DFT results

When SrCa2MoO6 [P21/c] is calculated with r²SCAN+SOC, the spin-orbit-induced spin splitting in the valence band is 0.00 meV, the valence-band spin-splitting strength αv is 0.00 eV Å, the magnitude of the conduction-band spin splitting is 0.00 meV and the spin-splitting coefficient α for conduction electrons is 0.00 eV Å.